DFT results

## orthorhombic Sr3In2P4 (space group Pnnm), interstitial hydrogen, growth conditions giving the lowest defect formation energy
r2SCAN+rVV10 with HSE06 band edges results
defect formation enthalpy with the Fermi energy at midgap: 1.04 eV

## SnS2 (space group Fd-3m), N on S's site
r2SCAN with HSE06 band edges results
(2+/3+) triple donor level above the valence band: 0.65 eV
(2+/3+) triple donor level below the conduction band: 1.43 eV
(-/0) acceptor level above the valence band: 1.35 eV
(-/0) acceptor level below the conduction band: 0.73 eV

## monoclinic FeCl2·2H2O (space group C2/m), (010) face, outermost layer 2 H, subsurface O and FeCl2
r2SCAN+U+rVV10 results
displacement of surface hydrogen atoms away from the middle of the slab: -0.48 angstrom

## monoclinic Ca2Pd2In (space group C2/c), (110) face, outermost layer 2 Ca, subsurface Pd
r2SCAN results
work function Φ: 2.76 eV